Computed values

crystal	symmetry	theory	result
Fe₄ZrMg	No. 216	MS0	density of states within about 0.2 eV of the Fermi energy 0.794 states/eV per atom; spin polarization ratio near the Fermi energy -37.29 %; maximum local spin moment 1.926 μB
In₃AlMg₂Y₆	No. 107	HISS	calculated bandgap energy 0.00 eV